Calculated properties

With r2SCAN, we obtain for MnWN₂ [P6₃/mmc, hexagonal] a total magnetic moment per atom of 0.00 μ_B/atom.

With r2SCAN, we obtain for LuIrIn₅ [P4/mmm, tetragonal] a total magnetic moment per atom of 0.00 μ_B/atom.

With r2SCAN, we obtain for HfZrFe2H6 [Amm2] a total magnetic moment per atom of 0.00 μ_B/atom.

With HSE06+D3, we obtain for CsLa₂Br₄Cl [I4/mcm, tetragonal] a total magnetic moment per atom of 0.00 μ_B/atom.